First-principles data

TiGeO4 in P21/c by HSE06 hybrid DFT => calculated band gap E_g 3.15 eV